Simulation summary

B2NP [I-42d, tetragonal]; r2SCAN; calculated VBM–CBM gap 2.7 eV
ordered Rb0.5Cs0.5ScTe2 [P-6m2, hexagonal]; PBEsol; mean atomic volume 34 Å3/atom
ZrGe2O6 [Cm, monoclinic]; r2SCAN (remark: doubtful); CBM effective mass 0.88 m0
monoclinic zirconium dioxide, -2.4% uniaxial strain along [010]; PET-OMat-S (machine-learned potential); strain energy 4.426 meV/atom; applied uniaxial stress (σ > 0 for tension) -5.081 GPa